Calculated properties

Compound & Symmetry & System & Theory & Remark & e²qQ/h (⁹¹Zr) [MHz] & Spin-up minus spin-down electron count in the atom's Voronoi cell [electrons] \\
\hline
baddeleyite (ZrO$_2$) & - & defect pair of Ca on the Zr site and F on the O site, charge 0, spin 1/2, on the O site with 3 Zr at a mean 2.09 Å, about C1 symmetry, nucleus: Zr with 7 O at 2.05 to 2.27 Å, 3.24 Å from the atom with the most spin & DD-PBE0 on HSE06 geometries & this charge is never the stable one & -23.9 & -0.003 \\
HfZrO4 & Pc & Mg on Hf's site next to W on Hf's site, polar orthorhombic phase, Hf and Zr in alternate (001) planes, charge +1, spin 1/2, about C1 symmetry, nucleus: Zr with 7 O at 2.02 to 2.28 Å, 2.28 Å from the atom with the most spin & PBEsol on HSE06 geometries & - & -29.3 & -0.011 \\